First-principles data

transition-state theory on HSE06-D3(BJ)//r2SCAN+rVV10 with a CCSD(T) cluster correction gives the reaction O-SnI3* + H2O → O-SnI2(OH)* + HI (co-reactant's ligand exchange; following O-H* + SnI4 → O-SnI3* + HI; the grafted Sn is bonded to one O of the surface) on OH-terminated α-cristobalite SiO2(101) with 4.9 OH nm⁻² as single silanols (1.63 nm² cell) (remark: r2SCAN+rVV10 missed its lab check on barriers; the products lie above the transition state; the saddle may be that of another motion) a log_10 k(300 °C) for barrier crossing by the adsorbed reactant (k in s⁻¹) of 1.6 and a log_10 k(400 °C) for barrier crossing by the adsorbed reactant (k in s⁻¹) of 3.1.